GAM run on LiScTe2 [P-3m1] finished: electron effective mass m* = 0.69 m_e
DFT (LDA) run on Cs2AuI [P4/mmm] finished: electron effective mass m* = 0.33 m_e
DFT-PBEsol run on SrPb2Se3 [P-3m1] finished: electron effective mass m* = 0.17 m_e
rVV10 run on Sc2O2Se [P-3m1] finished: electron effective mass m* = 0.79 m_e